At the r2SCAN+rVV10 level, GdBrCl (Pm) shows a largest atomic moment of 7.34 μB, a magnetisation of 0.00 T and a lead of parallel spins over the best other order of -4 meV per magnetic atom. According to HSE06 hybrid DFT, ReNbBiO6 (R3) has a largest atomic moment of 1.36 μB, a magnetisation of 0.00 T and a lead of parallel spins over the best other order of -90 meV per magnetic atom. According to r2SCAN+rVV10, Cu4RbCsF12 (P21) has a largest atomic moment of 1.03 μB, a magnetisation of 0.00 T and a lead of parallel spins over the best other order of -36 meV per magnetic atom. According to r2SCAN+rVV10, V2TaZrSe6 (P3) (remark: the magnetic order is undecided) has a largest atomic moment of 2.18 μB, a magnetisation of 0.01 T, a size of the spin polarisation at Fermi level of 13 % and a lead of parallel spins over the best other order of -31.5 meV per magnetic atom. According to r2SCAN meta-GGA, Ru2Ba2O7 (Fd-3m) has a largest atomic moment of 1.42 μB, a magnetisation of 0.02 T, a size of the spin polarisation at Fermi level of 35 % and a lead of parallel spins over the best other order of -56.2 meV per magnetic atom. At the r2SCAN meta-GGA level, Fe2Mo3C (P4132) shows a largest atomic moment of 2.82 μB, a magnetisation of 0.79 T, a size of the spin polarisation at Fermi level of 39 % and a lead of parallel spins over the best other order of 26 meV per magnetic atom. Experiment gives VCrO4 (VCrO4 type, Cmcm) an ordered moment of 2.1 μB (for Cr, neutron diffraction). At the HSE06 hybrid DFT level, VCrO4 (Cc) shows a largest atomic moment of 2.41 μB, a magnetisation of 0.58 T and a lead of parallel spins over the best other order of 3 meV per magnetic atom. According to r2SCAN+U, Th2W2O7 (Fd-3m) has a largest atomic moment of 1.55 μB, a magnetisation of 0.00 T and a lead of parallel spins over the best other order of -43 meV per magnetic atom. According to r2SCAN meta-GGA, BaCr2SnS5 (P-1) (remark: the magnetic order is undecided) has a largest atomic moment of 2.80 μB, a magnetisation of 0.16 T and a lead of parallel spins over the best other order of -2 meV per magnetic atom. According to r2SCAN+U, ZrNiMgO4 (P4122) has a largest atomic moment of 1.69 μB, a magnetisation of 0.00 T and a lead of parallel spins over the best other order of -2 meV per magnetic atom. According to r2SCAN meta-GGA, CoFe3As4 (Pm) (remark: the magnetic order is undecided) has a largest atomic moment of 2.24 μB, a magnetisation of 0.00 T, a size of the spin polarisation at Fermi level of 0.00 % and a lead of parallel spins over the best other order of -109 meV per magnetic atom. At the r2SCAN+U level, TiTaO4 (I41md) shows a largest atomic moment of 0.68 μB, a magnetisation of 0.00 T and a lead of parallel spins over the best other order of -2 meV per magnetic atom. At the r2SCAN meta-GGA level, Zn2Co3Fe3 (R-3m) shows a largest atomic moment of 2.99 μB, a magnetisation of 1.67 T, a size of the spin polarisation at Fermi level of 45 % and a lead of parallel spins over the best other order of 142.6 meV per magnetic atom. According to r2SCAN meta-GGA, Rh2CoTe4 (Fd-3m) has a largest atomic moment of 1.89 μB, a magnetisation of 0.00 T and a lead of parallel spins over the best other order of -119 meV per magnetic atom. At the r2SCAN+rVV10 level, Fe2SiO3Se (Cmcm) shows a largest atomic moment of 3.20 μB, a magnetisation of 0.00 T and a lead of parallel spins over the best other order of -86 meV per magnetic atom. According to r2SCAN+U+rVV10, Ni2O2·H2O (P-1) has a largest atomic moment of 1.65 μB, a magnetisation of 0.00 T and a lead of parallel spins over the best other order of -100 meV per magnetic atom.